Compound, Case, Method, Remark, NQCC C_Q for ¹⁷O [MHz]
"InGaZnO₄ (amorphous, low density, 5.24 g/cm³)", "O atom (bonded to 3 In; 3.27 Å from the defect) at an O vacancy holding one H (charge -1; as H on metal; the missing O was bonded to 1 In, 1 Ga and 1 Zn; nearest metals Zn at 1.5 Å, Ga at 1.9 Å, In at 2.2 Å, Zn at 2.7 Å and In at 3.1 Å)", LAK on r2SCAN geometries, "such values missed their lab check; a learned potential made the glass; metals trap two of the electrons, and in HSE06 such forms are almost never as stable as charge +1", 4.05